DFT results

BeCdHgSe3 (P3m1), +1% biaxial strain in the (0001) plane
functional: AM05
remark: doubtful: the run may have ended in a false, metastable or unconverged electronic or spin state
theoretical band gap: 0.0 eV

OsBi6O12 (R-3, rhombohedral)
functional: DFT-LDA
density of states within about 0.4 eV of the Fermi level: 0.314 states/eV per atom

La2STeH2 (P-3m1, trigonal), +2% uniaxial strain along [1-100]
functional: PET-MAD-S 1.6+D3(BJ) (machine-learned potential)
volume: 20 Å³/atom

SrCo3O4 (Cmmm, orthorhombic)
functional: r²SCAN
remark: doubtful
density of states within about 0.2 eV of the Fermi level: 0.571 states/eV per atom
spin polarisation near the Fermi level: -98.83 %

CsOsF6 (R-3m, rhombohedral)
functional: AM05
volume: 19 Å³/atom

C12H4N4S3 (Pna21), at 3 GPa
functional: MACE-MPA-0+D3(BJ) (machine-learned potential)
remark: without LO-TO splitting
highest zone-center phonon frequency: 3163 cm-1

CuPt4Ag3 (P3m1, trigonal)
functional: GGA-PBEsol
formation energy: 0.0 eV/atom

Sr2ZrPt3Sb4 (P-4m2, tetragonal)
functional: AM05
formation energy: -0.8 eV/atom

Ca2FeO3Cl (P4/nmm, tetragonal)
functional: DFT-LDA
net magnetic moment: 0.6 μB/atom

KHf2PbO6 (C2/c, monoclinic)
functional: HSE
remark: doubtful: it includes the strain energy of another functional's geometry
formation energy: -2.6 eV/atom

Pb2Zn2SeTe3 (P-4m2, tetragonal)
functional: AM05
remark: doubtful: it includes the strain energy of another functional's geometry
formation energy: -0.2 eV/atom

SnF4 (C2/c, monoclinic), at 4 GPa
functional: mBJ
theoretical smallest direct gap: 5.621 eV